First-principles data

* Hf_Al substitutional defect at the 180° DW on (21-30) in wz-AlN, an IDB* with a kink every 2½ cells, whose step moves those kinks, at +4% biaxial strain across the polar axis, charge +1, one defect per 83 Å² of wall: r2SCAN+rVV10 (remark: not checked against measurements) barrier for the same area of wall without the defect 0.665 eV
* paired Y_Hf and V_O at the 180° DW on (100) in o-HfO2 (Pca2_1), with the tetragonal pattern kept and the polar layers in register, charge +1, defect at (0.5, 0, 0.5) and (0.25, -0.25, 0.75) of the non-polar parent's cell, 3-fold O site, one defect per 51 Å² of wall, wall moving with oxygen staying in its cation tetrahedron: HSE06 on r2SCAN+rVV10 geometries (remark: not checked against measurements; depends on the cell's width) barrier for the same area of wall without the defect 0.337 eV
* a vacancy of O at the 180° domain wall on (010) in polar orthorhombic (Pca21) HfO2, with the tetragonal pattern reversed and the polar layers in register, which is locally Pbca, at +1% biaxial strain across the polar axis, charge +2, defect at (0.25, 0.25, 0.25) of the non-polar parent's cell, 4-fold O site, one defect per 53 Å² of wall, wall moving with oxygen crossing the cation plane: LDA on r2SCAN+rVV10 geometries (remark: not checked against measurements) barrier for the same area of wall without the defect 0.855 eV
* La_Hf–V_O complex at the head-to-tail 90° (011) domain wall in orthorhombic Pca21 HfO2, a twin that exchanges b and c, by the operation (a,c,b), charge +1, defect at (0.5, 0, 0.5) and (0.25, -0.25, 0.75) of the non-polar parent's cell, 3-fold O site, one defect per 74 Å² of wall, wall moving with oxygen staying in its cation tetrahedron: r2SCAN+rVV10 (remark: not checked against measurements) barrier for the same area of wall without the defect 0.069 eV
* Li_Zn substitutional defect at the 180° DW on (11-20) in wz-ZnO, the armchair inversion boundary, charge -1, one defect per 116 Å² of wall, wall moving held flat: HSE06 on r2SCAN+rVV10 geometries (remark: not checked against measurements) barrier for the same area of wall without the defect 0.965 eV
* paired Al_Hf and V_O at the 180° DW on (010) in o-HfO2 (Pca2_1), with the tetragonal pattern reversed and the polar layers in register, which is locally Pbca, charge +1, defect at (0, 0, 0) and (-0.25, -0.25, 0.25) of the non-polar parent's cell, 3-fold O site, one defect per 53 Å² of wall, wall moving with oxygen crossing the cation plane: PBEsol on r2SCAN+rVV10 geometries (remark: not checked against measurements) barrier for the same area of wall without the defect 0.806 eV
* a vacancy of O at the 180° domain wall on (100) in tetragonal BaTiO3, with a and b clamped to SrTiO3, charge +2, defect at (0.5, 0, 0.5) of the non-polar parent's cell, one defect per 65 Å² of wall, wall moving held flat: PBEsol on r2SCAN+rVV10 geometries (remark: not checked against measurements) barrier for the same area of wall without the defect 0.307 eV
* Be_Al substitutional defect at the 180° DW on (21-30) in wz-AlN, an IDB* with a kink every 2½ cells, whose step moves those kinks, charge -1, one defect per 82 Å² of wall: PBEsol on r2SCAN+rVV10 geometries (remark: not checked against measurements) barrier for the same area of wall without the defect 0.940 eV
* paired La_Zr and V_O at the 180° DW on (010) in o-ZrO2 (Pca2_1), with the tetragonal pattern reversed and the polar layers in register, which is locally Pbca, charge +1, defect at (0, 0, 0) and (0.25, -0.25, -0.25) of the non-polar parent's cell, 3-fold O site, one defect per 54 Å² of wall, wall moving with oxygen crossing the cation plane: LDA on r2SCAN+rVV10 geometries (remark: not checked against measurements) barrier for the same area of wall without the defect 0.690 eV
* fluorine substituted on the oxygen site at the 180° domain wall on (010) in ferroelectric Pca2_1 HfO2, with the tetragonal pattern kept and the polar layers in register, charge +1, defect at (0.25, 0.25, 0.25) of the non-polar parent's cell, 4-fold O site, one defect per 53 Å² of wall, wall moving with oxygen staying in its cation tetrahedron: LDA on r2SCAN+rVV10 geometries (remark: not checked against measurements) barrier for the same area of wall without the defect 0.191 eV
* O vacancy at the 180° domain boundary on the (110) plane in polar Pca2₁ Hf0.5Zr0.5O2, with the tetragonal pattern reversed and the polar layers in register, cations ordered in planes that alternate along c, charge +2, defect at (0.25, 0.75, 0.25) of the non-polar parent's cell, 3-fold O site, one defect per 74 Å² of wall, wall moving with oxygen crossing the cation plane: LDA on r2SCAN+rVV10 geometries (remark: not checked against measurements; depends on the cell's width) barrier for the same area of wall without the defect 0.257 eV
* paired Y_Hf and V_O at the 180° DW on (010) in o-Hf0.5Zr0.5O2 (Pca2_1), with the tetragonal pattern kept and the polar layers in register, cations ordered in planes that alternate along c, charge +1, defect at (0, 0, 0) and (-0.25, -0.25, 0.25) of the non-polar parent's cell, 3-fold O site, one defect per 53 Å² of wall, wall moving with oxygen staying in its cation tetrahedron: r2SCAN on r2SCAN+rVV10 geometries (remark: not checked against measurements) barrier for the same area of wall without the defect 0.158 eV
* Ge_Al substitutional defect at the 180° DW on (21-30) in wz-AlN, an IDB* with a kink every 2½ cells, whose step moves those kinks, charge +1, one defect per 82 Å² of wall: r2SCAN on r2SCAN+rVV10 geometries (remark: not checked against measurements) barrier for the same area of wall without the defect 1.027 eV
* Mo in place of Nb at the 180° domain wall on (11-20) in R3c LiNbO3, the Y wall, charge +1, defect at (0.5, 0.5, 0.5) of the non-polar parent's rhombohedral cell, one defect per 82 Å² of wall: r2SCAN+rVV10 (remark: not checked against measurements) barrier for the same area of wall without the defect 0.212 eV
* Y in place of Zr paired with a vacancy of O at the 180° domain wall on (010) in polar orthorhombic (Pca21) ZrO2, with the tetragonal pattern reversed and the polar layers in register, which is locally Pbca, charge +1, defect at (0, 0, 0) and (0.25, -0.25, 0.25) of the non-polar parent's cell, 3-fold O site, one defect per 54 Å² of wall, wall moving with oxygen crossing the cation plane: r2SCAN on r2SCAN+rVV10 geometries (remark: not checked against measurements) barrier for the same area of wall without the defect 0.688 eV
* C_N substitutional defect at the 180° DW on (21-30) in wz-AlN, an IDB* with a kink every 2½ cells, whose step moves those kinks, charge -1, one defect per 82 Å² of wall: LDA on r2SCAN+rVV10 geometries (remark: not checked against measurements) barrier for the same area of wall without the defect 0.976 eV